First-principles data

hexafluorobutadiene adsorbed on chlorinated monoclinic HfO2(-111), with 2.3 terminal Cl and 6.9 bridging Cl per nm², coverage 0.76 per nm², intact by r²SCAN+rVV10 -> minimum non-bonding separation of adsorbate F from surface Hf 3.71 Å